DFT results

Crystal  Space group  Method  Remark  Mixing energy relative to Cd6SeTe5 and Mg6SeTe5 in the Cm structure [meV atom⁻¹]
monoclinic Cd3Mg3SeTe5  Cm  DFT (r2SCAN)  doubtful: it includes the strain energy of another functional's geometry  2.726